Calculated properties

the reaction AlH(CH3)F* → AlHF* + CH3* on Al/Ir-terminated IrAl(110) was studied in RPBE//rev-vdW-DF2 (remark: this method puts whole depositions too far uphill; a bond is so stretched that an adsorbate may be little more than its pieces), where its reaction energy (each species adsorbed separately) equals 0.28 eV.

the reaction Ru(CH2CHCHCH2)(PhEt)* + O* → Ru(cyclo[C(CH2CH2)CHCHCHCHCH])(CH2CHCHCH2)* + OH* on Ru(10-15) (PhEt: ethylbenzene) was studied in r²SCAN+rVV10//rev-vdW-DF2 (remark: this method puts whole depositions too far uphill; a bond is so stretched that an adsorbate may be little more than its pieces), where its reaction energy (each species adsorbed separately) equals -1.15 eV.

the reaction RhCl(CO)* → RhCl* + CO* on Rh(111) precovered with 3.0 Cl per nm² (1.01 nm² cell) was studied in r²SCAN+rVV10//rev-vdW-DF2 (remark: this method puts whole depositions too far uphill; the slab's lower magnetic state isn't used), where its reaction energy (each species adsorbed separately) equals 0.58 eV.

AlH$_{2}$(N(CH$_{3}$)$_{3}$)(ads) → AlH(N(CH$_{3}$)$_{3}$)(ads) + H(ads) on Al$_{3}$Ta(110) (Al-terminated) was studied in RPBE//rev-vdW-DF2 (remark: this method puts whole depositions too far uphill), where its reaction energy (each species adsorbed separately) equals 0.61 eV.

Within rev-vdW-DF2, H transfer from adsorbed SiH$_{3}$N(C(CH$_{3}$)(NCH(CH$_{3}$)$_{2}$))(CH(CH$_{3}$)$_{2}$) to the Co/Si-terminated CoSi(100) surface (forming SiH$_{2}$N(C(CH$_{3}$)(NCH(CH$_{3}$)$_{2}$))(CH(CH$_{3}$)$_{2}$)* and H*) (remark: not checked against measurements) is found to have a reaction energy (each species adsorbed separately) of -0.16 eV.

Within RPBE//rev-vdW-DF2, the NiSi(010) surface step Si$_{3}$H$_{8}$(ad) → SiH$_{3}$SiH$_{2}$SiH$_{2}$(ad) + H(ad) (Ni/Si-terminated, cell edges b < a < c) (remark: not checked against measurements; an adsorbate has partly split) is found to have a reaction energy (each species adsorbed separately) of -0.50 eV.

the reaction IrH(PF3)* → Ir(PF3)* + H* on Si-terminated IrSi(011) (axes b < a < c) was studied in rev-vdW-DF2 (remark: this method puts whole depositions too far uphill), where its reaction energy (each species adsorbed separately) equals 0.36 eV.

Within RPBE//r²SCAN+rVV10, the etch step *Mo + *Br → MoBr(g) (the Mo is an adatom, and takes Br from the terrace) on Mo(110) with 0.9 Br per nm² on its terrace (1.12 nm² cell) (remark: not checked against measurements; the open-shell product is less sure) is found to have a reaction energy (to the separated products) of 4.84 eV and a desorption energy of the gaseous product of 4.38 eV.

Within optB88-vdW//rev-vdW-DF2, the reaction CHC* → CH* + C* on Si-terminated HfSi(210) (axes b < c < a) (remark: not checked against measurements; the surface itself rearranges) is found to have a reaction energy (each species adsorbed separately) of 0.37 eV.

Ti(C$_{2}$H$_{4}$)Br$_{3}$* → TiBr$_{3}$* + C$_{2}$H$_{4}$* on the Al-terminated γ-TiAl (110) surface was studied in RPBE//rev-vdW-DF2 (remark: this method puts whole depositions too far uphill; may include the slab's own magnetism), where its reaction energy (each species adsorbed separately) equals 0.51 eV.

The reaction O-H* + Ru(tmm)(CO)3 → O-Ru(CO)3(tmm·H)* (Ru(tmm)(CO)3 = tricarbonyl(trimethylenemethane)ruthenium) at a full inhibitor layer of acetic acid (bound by AcOH + OH* → C2H3O2* + H2O; 3.4 per nm²) on amorphous SiO$_{2}$ surface with an OH density of 4.1 nm⁻² (1.45 nm² cell) was studied in HSE06-D3(BJ)//r²SCAN+rVV10 (remark: not checked against measurements; one patch of a glass that a learned potential made; the slab has a lower form), where its reaction energy (from the separated reactants to the adsorbed products) equals 0.97 eV.

Within rev-vdW-DF2, the surface step Co(CH$_{2}$CHCH$_{2}$)(CO)$_{3}$* + H* → Co(CO)$_{3}$* + CH$_{3}$CHCH$_{2}$* on the Al/Co-terminated (110) face of CoAl (remark: this method puts whole depositions too far uphill) is found to have a reaction energy (each species adsorbed separately) of -2.85 eV.

Within optB88-vdW//rev-vdW-DF2, CH$_{3}$CH(CH)NC(CH$_{3}$)O* → CH$_{3}$CH(C)NC(CH$_{3}$)O* + H* on Co(0001) (remark: not checked against measurements) is found to have a reaction energy (each species adsorbed separately) of -0.09 eV.

The reaction Cl* + H* → HCl(g) (recombinative desorption) at neighbouring atoms of two dimers in one row (Si-Cl and Si-H) on otherwise clean Si(001)-2×1 under +1.5% in-plane strain (2.44 nm² cell) was studied in RPBE//r²SCAN+rVV10 (remark: not checked against measurements), where its reaction energy (to the separated products) equals 2.12 eV.

Within rev-vdW-DF2, CH$_{2}$C* dissociation to CHC* + H* on the CoSi$_{2}$(110) surface exposing both Co and Si (remark: not checked against measurements) is found to have a reaction energy (each species adsorbed separately) of 0.41 eV.

The reaction Br* + H* → HBr(g) (recombinative desorption) at the two atoms of one dimer (Ge-Br and Ge-H) on otherwise chlorine-terminated Si(001)-2×1 surface (2.36 nm² cell) was studied in RPBE//r²SCAN+rVV10 (remark: not checked against measurements), where its reaction energy (to the separated products) equals 1.48 eV, its reaction energy (to the adsorbed products, before desorption) equals 1.35 eV and its desorption energy of the gaseous product equals 0.13 eV.